zinc-blende CSi, point defect Fe_{Si}, 3C polytype, charge +2, spin 1, about Td symmetry, nucleus: Si with 4 C at 1.88 to 1.89 Å, 4.37 Å from the atom with the most spin, mean of 6 alike by DD-PBE0 on HSE06 geometries (remark: may be spin-contaminated; the isotropic part lacks core polarization) → A_iso(²⁹Si) -0.60 MHz, axial component b of the ²⁹Si hyperfine tensor (A∥ = a + 2b) -0.24 MHz
diamond cubic Si in Fd3̄m, (Sn_{Si} + Pt_{Si}) complex, charge +1, spin 1/2, about Cs symmetry, nucleus: Si with 4 Si at 2.35 Å, 3.76 Å from the atom with the most spin, mean of 2 alike by DD-PBE0 on HSE06 geometries (remark: the isotropic part lacks core polarization) → A_iso(²⁹Si) -15.3 MHz, axial component b of the ²⁹Si hyperfine tensor (A∥ = a + 2b) -3.96 MHz
α-quartz O₂Si in P3₂21, (Zr_{Si} + Ga_{Si}) complex, charge 0, spin 1/2, about C1 symmetry, nucleus: Si with 4 O at 1.61 to 1.63 Å, 3.21 Å from the atom with the most spin by DD-PBE0 on HSE06 geometries (remark: HSE06, which gave the structure, may spread the hole too far; the isotropic part lacks core polarization) → A_iso(²⁹Si) 0.37 MHz, axial component b of the ²⁹Si hyperfine tensor (A∥ = a + 2b) -0.44 MHz